Crystal & System & Method & Remark & E_B(In 3d5/2) (adsorbate-free surface E_vac = 0, calibrated to one experimental line) [eV] \\
\hline
pristine InP (110) facet & surface In atom (bonded to 3 P, and to N of the adsorbate; 0.1 Å below the adsorbate-free surface's top heavy atom) beside the adsorbed product of the step NH3 → NH2* + H* (NH3 dissociates at a bond to H), adsorbed at a surface density of 0.68 × 10¹⁴ per cm² & HSE06 ΔSCF on r2SCAN+rVV10 geometries & its lab check passed, but had no case like this; its calibration, in a metal, may not carry over; the product may have lower forms & 448.83 \\
(111)-oriented bixbyite In₂O₃ with a bare surface & surface In atom (bonded to 5 O, and to F of the adsorbate; 0.9 Å below the adsorbate-free surface's top heavy atom) beside reacted WF6 (split into F5W (on In and O) and F (on In)), adsorbed at a surface density of 0.56 × 10¹⁴ per cm² & PBEsol ΔSCF on r2SCAN+rVV10 geometries & its lab check passed, but had no case like this; its calibration, in a metal, may not carry over; other products may be lower & 449.23 \\
pristine InAs (110) facet & surface In atom (bonded to 3 As, and to O of the adsorbate; 0.2 Å below the adsorbate-free surface's top heavy atom) beside the adsorbed product of the step H2O → OH* + H* (H2O dissociates at a bond to H), adsorbed at a surface density of 0.64 × 10¹⁴ per cm² & HSE06 ΔSCF on r2SCAN+rVV10 geometries & its lab check passed, but had no case like this; its calibration, in a metal, may not carry over; the product may have lower forms & 448.72 \\